Computed values

Formula  Symmetry  System  Method  Remark  Result
Nb4AlSnC2  P-6m2, No. 187  substitutional B impurity at the C site, 1 out of 8  BEEF-vdW  -  N(E) within ~0.4 eV of EF 0.474 states/eV per atom
Nb3Si2  P4/mbm  Re substituting for Si, 1 in 12  GGA-PBEsol  -  N(E) within ~0.4 eV of EF 0.549 states/eV per atom
Hf3Co2Zn3  P31m  neutral Co vacancy, 24-atom cell  HSE  -  N(E) within ~0.4 eV of EF 0.492 states/eV per atom
(11-20) BaMgCu2 surface  R-3m, No. 166  9.0 Å slab  SevenNet-l3i5 (machine-learned potential)  -  surface energy σ 0.50 J m⁻²
MgHg2Se3  Imm2, No. 44  -  GW (G0W0 from r²SCAN)  -  computed band gap Eg 0.92 eV
(10-10) ScCuGe surface  P-62m, No. 189  16.7 Å slab  GGA-PBEsol  -  surface energy σ 1.88 J m⁻²
CdZn3STe3  Pm, No. 6  neutral Zn vacancy defect (site 3 of 3), supercell size: 32 atoms, reference: pure elements  MACE-MPA-0 (machine-learned potential)  -  defect formation energy 2.15 eV
ZrTiSn  P4/nmm, No. 129  -  HSE  doubtful: it includes the strain energy of another functional's geometry  formation energy -0.50 eV/atom
Sc4Pd2AuIn  R-3m, No. 166  substitutional Co impurity at the Pd site, 1 out of 8  GGA-PBEsol  -  N(E) within ~0.4 eV of EF 0.758 states/eV per atom; highest spin moment of any atom 0.149 Bohr magnetons
MgMo4Ir5  P4/mmm  -  GGA-PBEsol  -  wavenumber of the lowest-lying optical phonon at the Brillouin zone centre (negative if imaginary) 54.09 1/cm
BaCuPS4  I-4, No. 82  neutral Cu vacancy defect, supercell size: 28 atoms, reference: pure elements  r²SCAN  -  defect formation energy 0.34 eV
Ti3ZnN2  P63/mmc  -  r²SCAN  -  N(E) within ~0.4 eV of EF 0.482 states/eV per atom
orthorhombic CaVO3  Pnma  (100) surface, 8.0 Å film  r²SCAN  -  average distance from each atom to its closest neighbor 1.926 Å; film thickness t from the outermost nuclear positions 7.367 Å; separation of the closest pair of atoms 1.700 Å
PtPdNi2Ge4  Pm  -  LAK  doubtful: it includes the strain energy of another functional's geometry  formation energy -0.25 eV/atom
ZrPt2S6  C2/m  -  rVV10  -  volume 20.6 Å^3/atom
MgZn2SeTe2  P3m1, No. 156  substitutional As impurity at the Te site (next to 3 Mg and 1 Zn), 1 out of 18  AM05  -  computed maximum gap around the Fermi energy 0.477 eV; computed E_LUMO − E_HOMO 0.000 eV
PdNi6  R-3m, No. 166  -  LDA  doubtful: it includes the strain energy of another functional's geometry  formation energy 0.09 eV/atom
Ta2Mo  I4/mmm, No. 139  -  PBEsol+DMFT  -  max. long-lived d moment (PM state) 0.081 Bohr magnetons; largest instantaneous d-shell magnetic moment 1.708 Bohr magnetons; quasiparticle mass renormalisation 1.044
Zn2Si2PSb2As  C2  -  GGA-PBEsol  -  mean As–neighbor distance (4 nearest neighbors) 2.456 Å; mean Sb–neighbor distance (4 nearest neighbors) 2.566 Å
(010) Hf5Ga surface  Cmmm, No. 65  6.5 Å slab  PET-MAD-S 1.6 (machine-learned potential)  -  surface energy σ 2.22 J m⁻²
MgSc3O  Pm-3m  neutral Sc vacancy, 40-atom cell, from the pure elements  r²SCAN  -  defect formation energy 1.66 eV
rhombohedral perovskite BiAlO3  -  substitutional Cr impurity at the Al site, 1 out of 8  evGW0@r²SCAN  -  computed maximum gap around the Fermi energy 3.213 eV; computed E_LUMO − E_HOMO 3.213 eV
(100) Pt2NiCu3 surface  C2/m, No. 12  15.6 Å slab  HSE  -  E_vac − EF 4.75 eV
NbWB  Cmcm, No. 63  -  BEEF-vdW  -  N(E) within ~0.2 eV of EF 0.326 states/eV per atom
Ti3Nb2C2N3  I4/mmm  -  PET-OMAD-S (machine-learned potential)  -  formation energy -1.31 eV/atom
damiaoite (PtIn2)  -  substitutional Hg impurity at the In site, 1 out of 16  PET-OMAD-S (machine-learned potential)  -  substitution energy E_sub 0.68 eV
Ca2La4As3N2  I4/mmm, No. 139  neutral antisite As on the N sublattice, supercell size: 33 atoms, reference: pure elements  GGA-PBEsol  -  defect formation energy 2.84 eV
(110) Cu2HgGeS2Se2 surface  Fmm2, No. 42  11.2 Å slab  HSE12  -  computed minimum vertical band gap 0.417 eV
In5GaP3As3  Pm, No. 6  neutral antisite Ga on the P sublattice (site 2 of 3), supercell size: 24 atoms, reference: pure elements  GGA-PBEsol  doubtful  defect formation energy 1.77 eV
Zr2Si  I4/mcm, No. 140  substitutional Ag impurity at the Si site, 1 out of 8  GGA-PBEsol  -  N(E) within ~0.4 eV of EF 0.728 states/eV per atom
(0001) CrPd3Cu3 surface  P6_3/m, No. 176  11.0 Å slab  PET-OMat-S (machine-learned potential)  not the ground state  surface energy σ 1.33 J m⁻²
(11-20) AuSb surface  R-3m, No. 166  6.1 Å slab  r²SCAN  -  N(E) within ~0.2 eV of EF 0.568 states/eV per atom